LAK on r2SCAN geometries run on a-In–Ga–Zn–O with cation ratio In:Ga:Zn = 2:1:1, O atom (bonded to 1 In, 2 Ga and 1 Zn; 3.52 Å from the defect) at interstitial H (charge +1; as a hydroxyl; nearest metals Zn at 2.5 Å, Ga at 2.5 Å, In at 2.6 Å, Ga at 2.7 Å and In at 2.8 Å) (remark: such values missed their lab check; a learned potential made the glass) finished: electric quadrupole coupling constant C_Q of the O-17 nucleus = -3.67 MHz
rev-vdW-DF2//r2SCAN+rVV10 run on H-covered Si0.5Ge0.5(100) surface (2×1, 1 H on each dimer atom), etch step (*Ge)(*GeH)(*Si)SiF + HF(g) + H2O(g) → (*GeH)(*Si)SiF2 + *GeH + H2O(g) (HF breaking the Si-Ge back bond, with H2O as the proton's relay), at the Si that starts bonded to F at 1.61, Si at 2.36, Ge at 2.39 and Ge at 2.46 Å, whose 2.39 Å bond breaks, 1.22 nm² cell (remark: not checked against measurements; one random arrangement of the alloy) finished: energy of co-adsorption of both molecules prior to reaction (exothermic negative) = -0.84 eV, reaction energy ΔEr (free reactants → free products) = -0.54 eV, ΔE_rxn from isolated reactants to adsorbed products (before desorption) = -0.86 eV, E_des of the gaseous product = 0.32 eV
harmonic transition-state theory on optB88-vdW//rev-vdW-DF2 run on surface decomposition of SiCl3N(CH3)2* to SiCl2N(CH3)2* + Cl* on the Si termination of tetragonal-phase WSi2(112) (remark: the same calculation in rev-vdW-DF2 missed its lab check on barriers) finished: log10 kf(200 °C) in s⁻¹ = 5.1, log10 kf(300 °C) in s⁻¹ = 6.4, log10 kf(400 °C) in s⁻¹ = 7.3, log10 of the reverse rate constant in s⁻¹ at 300 °C, per site at unit coverages = -5.7, log10 γ at 300 °C, γ = reaction probability per gas-surface collision = -3.5
optB88-vdW//rev-vdW-DF2 run on HCO adsorbate on Ni-terminated δ-Ni2Si(100) (lattice axes b < a < c) (remark: the same calculation in rev-vdW-DF2 missed its lab check) finished: ΔE_form with CH4, H2O and H2 gases as the energy reference = 1.38 eV